RhPt8Al2 (space group C2/m) by HLE17 => density of states within about 0.4 eV of the Fermi level 0.782 states/eV per atom